Computed values

B7AsO12 in P213 / r²SCAN / K0 13 GPa